Calculations on hexagonal Li<sub>3</sub>P (element: Li) with r2SCAN, with a core hole yield a mean Li 1s BE (with core hole) of 54.47 eV and a range of Li 1s core-level binding energies across sites of 0.31 eV.